First-principles data

- orthorhombic MgSnAsP [#24]: r²SCAN+rVV10 elastic shear modulus 27 GPa, Young's modulus E 70 GPa
- In4AsP3 [P63mc]: r²SCAN+rVV10 elastic shear modulus 32 GPa, Young's modulus E 83 GPa
- Ba2Sr2Ga3Al3O12Te [P23]: r²SCAN elastic shear modulus 33 GPa, Young's modulus E 88 GPa
- YPd2B2C [I4/mmm]: r²SCAN elastic shear modulus 66 GPa, Young's modulus E 176 GPa
- trigonal SnGe2Se3 [#156]: r²SCAN+rVV10 elastic shear modulus 24 GPa, Young's modulus E 60 GPa
- tetragonal Ca8Mg2NiPt [#89]: r²SCAN elastic shear modulus 12 GPa, Young's modulus E 31 GPa
- tetragonal YCu2O4 [#88]: r²SCAN+U elastic shear modulus 72 GPa, Young's modulus E 191 GPa
- orthorhombic La3AlO6 [#36]: r²SCAN elastic shear modulus 49 GPa, Young's modulus E 130 GPa
- trigonal Cu2Zn2Ga [#164]: r²SCAN elastic shear modulus 56 GPa, Young's modulus E 143 GPa
- triclinic Ag2GeO3 [#2]: r²SCAN elastic shear modulus 20 GPa, Young's modulus E 55 GPa
- rhombohedral SiO2 [#155]: r²SCAN elastic shear modulus 29 GPa, Young's modulus E 75 GPa; vs measured: SiO2 (amorphous, fused silica): Young's modulus 76 GPa (298 K); SiO2 (amorphous, silica glass): shear modulus 31.2 GPa
- spinel Sn2GeN4: r²SCAN elastic shear modulus 136 GPa, Young's modulus E 334 GPa
- rhombohedral Zr3O2 [#167]: r²SCAN elastic shear modulus 109 GPa, Young's modulus E 275 GPa
- orthorhombic MgTiRuS4 [#74]: r²SCAN elastic shear modulus 26 GPa, Young's modulus E 72 GPa
- trigonal Al2Ta6O11 [#164]: r²SCAN elastic shear modulus 108 GPa, Young's modulus E 279 GPa
- hexagonal IrPt2 [#194]: r²SCAN elastic shear modulus 96 GPa, Young's modulus E 259 GPa
- orthorhombic CuPd3O4 [#65]: r²SCAN+U elastic shear modulus 39 GPa, Young's modulus E 110 GPa
- hexagonal Zr2B2N [#187]: r²SCAN elastic shear modulus 189 GPa, Young's modulus E 453 GPa
- triclinic PbThMo10Re2Se6S10 [#2]: r²SCAN elastic shear modulus 48 GPa, Young's modulus E 123 GPa
- orthorhombic AgSi2As3 [#44]: r²SCAN elastic shear modulus 32 GPa, Young's modulus E 84 GPa
- tetragonal Ni2BeSi3 [#115]: r²SCAN elastic shear modulus 62.3 GPa, Young's modulus E 166 GPa
- pseudo-scheelite CsReO4: r²SCAN elastic shear modulus 7 GPa, Young's modulus E 19 GPa
- monoclinic TaNb2VIr4Ge4 [#6]: r²SCAN elastic shear modulus 96 GPa, Young's modulus E 253 GPa
- OsBeGe [I4mm]: r²SCAN elastic shear modulus 174 GPa, Young's modulus E 416 GPa
- rhombohedral Mn2Ga3CrO8 [#166]: r²SCAN+U elastic shear modulus 69 GPa, Young's modulus E 185 GPa
- monoclinic Ta5Nb4Ni28 [#11]: r²SCAN elastic shear modulus 86 GPa, Young's modulus E 229 GPa
- tetragonal Ti3N5 [#87]: r²SCAN elastic shear modulus 91 GPa, Young's modulus E 231 GPa
- CsNi2P2 [C2/m]: r²SCAN elastic shear modulus 27 GPa, Young's modulus E 70 GPa
- Ag3NiCoMnO6 [C2]: r²SCAN+U elastic shear modulus 48 GPa, Young's modulus E 131 GPa
- triclinic LiLa2VO6 [#2]: r²SCAN elastic shear modulus 44 GPa, Young's modulus E 116 GPa
- cubic Ag6O8(SO4) [#216]: r²SCAN elastic shear modulus 46 GPa, Young's modulus E 123 GPa
- orthorhombic Cu2SiSe3 [#44]: r²SCAN+rVV10 elastic shear modulus 30 GPa, Young's modulus E 80 GPa